{"formula": "clean amorphous HfO2 surface", "case": "etch step *Hf + *OH + HF(g) → *Hf-F + H2O(g) (HF turning OH into H2O; once the site has reacted with 1 HF), 1.19 nm² cell", "xc": "ωB97M-V//r2SCAN+rVV10", "remark": "not checked against measurements; a higher saddle may lie on the way; one patch of a glass that a learned potential made", "overall barrier height with desorption, max(Ej − Ei) for state j after state i [eV]": 0.40}
{"formula": "α-cristobalite SiO2(101) with a single-silanol density of 4.9 nm⁻²", "case": "reaction O-H* + LaCp3 → O-La(C5H5)2* + CpH (first ligand exchange), 1.63 nm² cell", "xc": "HSE06-D3(BJ)//r2SCAN+rVV10", "remark": "r2SCAN+rVV10 missed its lab check on barriers; the path ends above the lowest product, and the step's own rise may be far lower", "overall kinetic barrier (largest E_later − E_earlier over all pairs of states, counting desorption) [eV]": 1.24}